α-W2La2O9, interstitial oxygen (O_{i}) by HSE06 -> ε(3+/2+) − Ev 0.76 eV, Ec − ε(3+/2+) 3.72 eV, ε(2+/+) − Ev 1.23 eV, Ec − ε(2+/+) 3.26 eV, ε(+/0) − Ev 1.40 eV, Ec − ε(+/0) 3.08 eV
Rh5MgSc4(101) (P4/mmm), outermost layer ScRh, subsurface ScRh and MgRh by r²SCAN -> work function Φ 3.30 eV
ZnLaPO (P4/nmm), vacant oxygen site (VO) by r²SCAN with HSE06 band edges (remark: further charges may be stable) -> no. of unpaired e⁻ (charge +2) 0.00, no. of unpaired e⁻ (charge +1) 1
Sc5Ge2Te2(110) (Cmce), outermost layer a half layer of Sc, subsurface Sc and Ge by r²SCAN -> surface energy per unit area 1.04 J m-2
tetragonal TiMg2O4, vacant oxygen site (VO), Wyckoff 8d, x = 0.03, y = 0.26, z = 0.75 by HSE06 (remark: further charges may be stable) -> ε(2+/+) − Ev 3.80 eV, Ec − ε(2+/+) 1.44 eV, ε(+/0) − Ev 4.05 eV, Ec − ε(+/0) 1.18 eV
BaAu2SnS4 (C2221), Au vacancy, in the growth that favours it most by r²SCAN+rVV10 with HSE06 band edges (remark: further charges may be stable) -> formation energy at the VBM for charge state 0 0.73 eV, formation energy at the VBM for charge state -1 1.04 eV
ordered Mg0.5Hg0.5Se (Cm), vacant mercury site (VHg), 2a site (0.75, 0, 0.24), most favorable growth conditions for the defect by r²SCAN+rVV10 with HSE06 band edges -> defect formation energy with EF halfway between the VBM and CBM 1.58 eV
Sc4BS3 (Cmmm), (201) surface, ending in Sc over Sc2BS3 by r²SCAN -> tensile surface stress τ averaged over in-plane directions 1.7 N/m
Ru6Nb7B8(11-20) (P6/m), outermost layer Nb, subsurface NbB by r²SCAN -> surface energy per unit area 3.16 J m-2
PtS2 (R-3m), chromium on the platinum site (CrPt), growth conditions giving the lowest defect formation energy by r²SCAN+rVV10 with HSE06 band edges (remark: further charges may be stable) -> formation energy at the VBM for charge state +2 1.54 eV, formation energy at the VBM for charge state 0 1.08 eV, formation energy at the VBM for charge state -1 1.30 eV
TbKS2 (R-3m), barium on the potassium site (BaK) by r²SCAN+rVV10 with HSE06 band edges (remark: 4f levels left out) -> ε(+/0) − Ev 3.13 eV, Ec − ε(+/0) 0.06 eV
RbIn5S8 (C2/m), interstitial Rb, in the growth that favours it most by r²SCAN with HSE06 band edges -> formation energy at the VBM for charge state +1 0.80 eV, formation energy at the VBM for charge state 0 3.13 eV, formation energy at the VBM for charge state -1 5.96 eV
Ga4CdP4S (R3m), oxygen on the phosphorus site (OP), on the 3a site, fractional coordinates 0, 0, 0.05 by r²SCAN with HSE06 band edges -> no. of unpaired e⁻ (charge +1) 0.00, no. of unpaired e⁻ (charge 0) 1, no. of unpaired e⁻ (charge -1) 0.00
ordered inverse spinel SnZn2O4(110) (P4_122), outermost layer a half layer of Zn, subsurface ZnO, from the bulk band edges by HSE06 -> electron affinity 3.94 eV [experiment: SnZn2O4 (Fd-3m): electron affinity = 4.33 eV]
BeCu2SiS4 (I-42m), beryllium on the silicon site (BeSi), growth conditions giving the lowest defect formation energy by r²SCAN with HSE06 band edges -> defect formation energy with EF halfway between the VBM and CBM 0.60 eV
Na2N2H18B12(01-11) (P-3m1), outermost layer a half layer of H, subsurface a half layer of H and H2B, from the bulk band edges by r²SCAN+rVV10 -> ionisation energy 7.37 eV